DFT results

Crystal & Symmetry & System & Theory & out-of-plane strain ε⊥ for the (0001) orientation [%] \\
\hline
In3Ga3WO12 & R3 & +1% (0001) biaxial strain & DFT (PBE) & -0.891 \\
Mg2CdZn3O6 & P3m1 & +1% (0001) biaxial strain & DFT (PBE) & -0.981 \\
HfZrS2Se2 & P-3m1 & +1% (0001) biaxial strain & PBE+D3(BJ) & -0.414 \\
kagome LuMn6Sn6 & P6/mmm & +2% (0001) biaxial strain & DFT (PBE) & -0.737 \\
NbTaN2 & P-6m2 & -0.5% biaxial strain in the (0001) plane & DFT (PBE) & 0.271 \\
TaNbWC3 & P3m1 & -1% biaxial strain in the (0001) plane & DFT (r2SCAN) & 0.857 \\
hexagonal H2CdO2 & - & -0.5% (0001) biaxial strain & r²SCAN+D3(BJ) & 0.457 \\
In2Ga3N5 & R3m & -3.6% (0001) biaxial strain & DFT (PBEsol) & 1.923 \\
Cd2SeTe & P3m1 & +2.4% biaxial strain in the (0001) plane & DFT (PBE) & -1.848 \\
VAlO3 & R32 & +1% (0001) biaxial strain & DFT (PBEsol) & -0.848 \\
LaAl3C3 & P63/mmc & -1.2% biaxial strain in the (0001) plane & DFT (PBEsol) & 0.530 \\
V2SSe3 & P3m1 & +1% (0001) biaxial strain & PBE+D3(BJ) & -0.593 \\